{"compound": "Mo-Pd compound MoPd₄", "space_group": "R-3m, no. 166", "method": "MEAM (force field)", "lowest optical phonon frequency at Γ (imaginary shown as negative) [cm^-1]": 57.97}